{"formula": "bare Cu(111) versus methylated amorphous SiO2 (SiOCH model) with 2.8 Si-CH3 per nm² and 1.4 OH per nm²", "case": "initial uptake of tetraisopropoxohafnium with no inhibitor, precursor at 10 Pa", "xc": "transition-state theory on rev-vdW-DF2//r²SCAN+rVV10 (no better than guessing on published processes)", "remark": "this method missed its lab check on sticking probabilities; first steps on ideal surfaces, not a film's selectivity; one patch of a glass that a learned potential made; the limits are for a further step that takes 1 s or no time; the slab may have a lower form; this approach missed its lab check on selectivity; uptake on Cu(111) may be too high", "lower limit of log_10[R_uptake(Cu(111))/R_uptake(SiOCH)] at 150 °C": -1.2, "lower limit of log_10[R_uptake(Cu(111))/R_uptake(SiOCH)] at 250 °C": -2.3, "lower limit of log_10[R_uptake(Cu(111))/R_uptake(SiOCH)] at 350 °C": -2.2}